Simulation summary

Within LDA, Br3CsPb (R-3c, rhombohedral) (remark: doubtful: it includes the strain energy of another functional's geometry) is found to have an energy of formation of -1.5 eV/atom. Ge4NiV5 (Pm, monoclinic) was studied in r2SCAN (remark: doubtful: it includes the strain energy of another functional's geometry), where its energy of formation equals -0.1 eV/atom. Within r2SCAN, Cd2Mg2S5Zn (Cm, monoclinic) (remark: doubtful: it includes the strain energy of another functional's geometry) is found to have an energy of formation of -1.2 eV/atom. C3H5N3O8 (Cmc21, orthorhombic) was studied in LDA (remark: doubtful: it includes the strain energy of another functional's geometry), where its energy of formation equals -0.5 eV/atom. BeCu2GeS4 (Aem2, orthorhombic) was studied in PBEsol (remark: doubtful: it relaxed to a cell whose proportions differ from the given one's by over 8%), where its energy of formation equals -0.5 eV/atom. Ca2Ir4LiSi3 (P-4m2, tetragonal) was studied in TPSS (remark: doubtful: it includes the strain energy of another functional's geometry), where its energy of formation equals -0.7 eV/atom. Within PBEsol, AsO8Sc2V (Amm2, orthorhombic) is found to have an energy of formation of -2.6 eV/atom. Within HSE06, Mg3PbSeTe3 (Pmm2, orthorhombic) is found to have an energy of formation of -0.9 eV/atom.